Calculated properties

Q: What does PBEsol at r²SCAN's lattice give for the carbon-hydrogen pair (C<sub>i</sub>–H<sub>i</sub>) in diamond cubic Si (Fd-3m) (charge 0, C1 symmetry, local vibrational mode: the highest of 7, mainly a stretch of C-H)?
A: The vibrational wavenumber in the harmonic approximation using a cell with 64 sites and a single k point is 2823 1/cm.